First-principles data

Within r2SCAN meta-GGA, C15 NbCo2 (space group Fd-3m, No. 227) (under uniaxial strain of +1.5% in the [001] direction) is found to have a density of 9.382 g/cm³, a mean distance to the nearest neighbour of 2.484 Å, a shortest distance from Co to its first shell of neighbours of 2.347 Å, a longest distance from Co to its first shell of neighbours of 2.371 Å and a mean transverse strain of -0.464 %.
Within HSE06 hybrid DFT, VTi3S4Te4 (space group P3m1) is found to have a computed band gap of 0.0 eV.
Within DFT-LDA, vanadium zirconium sulfide (V3ZrS8) (space group R-3m, No. 166) is found to have a computed band gap of 0.0 eV.
Ca2SmIr (space group Cmcm) was studied in HSE06 hybrid DFT, where its net magnetic moment equals 1.6 μB per atom.
Within DFT (PBEsol), magnesium silver tin sulfide (MgAg2SnS4) (space group I-42m, No. 121) is found to have a hole mass (harmonic mean over directions) of 0.277 m_e.
Ti2MoCo6Al3 (space group P4/mmm) was studied in mBEEF, where its computed band gap equals 0.0 eV.
Within PET-OMat-S (machine-learned potential), HfSTe (space group F-43m) is found to have a longitudinal speed of sound in a polycrystal of 3.006 km/s, a transverse speed of sound in a polycrystal of 1.642 km/s and an elastic Debye temperature of 179.1 K.
strontium copper fluoride (SrCu6F8) (space group R-3, No. 148) (under biaxial strain of +1.5% in the (0001) plane) was studied in r2SCAN meta-GGA, where its computed band gap equals 0.6 eV.
urea phase IV (CH4N2O) (at 1 GPa) was studied in rVV10, where its lattice constant a equals 3.678 Å, its lattice constant b equals 7.188 Å, its lattice constant c equals 4.696 Å, its density equals 1.607 g/cm³, its mean distance to the nearest neighbour equals 1.084 Å and its shortest distance from O to its first shell of neighbours equals 1.271 Å.
Ti3W (space group Immm) was studied in WC, where its density of states within about 0.2 eV of the Fermi level equals 1.374 states/eV per atom and its mean Fermi velocity equals 2.663 10⁵ m/s.
intermetallic Ti3Rh2Cu2Al (space group Pmm2, No. 25) was studied in MS-B86bl, where its density of states within about 0.2 eV of the Fermi level equals 0.866 states/eV per atom.
Within HSE06 hybrid DFT, LaMnO3 (space group Imma) is found to have a largest spin moment on one atom of 3.890 μB. In experiments on LaMnO3 (orthorhombic, Pnma), the ordered moment is 3.7 μB (for Mn, 4.2 K).